| Crystal | Space group | Case | Theory | Remark | Shortest Co-Co distance (among the unstrained crystal's neighbours, at the highest stress) [Å] | Longest Co-Co distance (among the unstrained crystal's neighbours, at the highest stress) [Å] | Shortest Al-Al distance (among the unstrained crystal's neighbours, at the highest stress) [Å] | Longest Al-Al distance (among the unstrained crystal's neighbours, at the highest stress) [Å] | Shortest Co-Al distance (among the unstrained crystal's neighbours, at the highest stress) [Å] | Longest Co-Al distance (among the unstrained crystal's neighbours, at the highest stress) [Å] |
|---|---|---|---|---|---|---|---|---|---|---|
| CoAl | Pm$\bar{3}$m, no. 221 | pure shear stress on the (110) plane in the [1$\bar{1}$1] direction | r²SCAN | run without spin, though a magnetic state lies lower at the highest stress | 2.62 | 3.26 | 2.62 | 3.26 | 2.42 | 2.61 |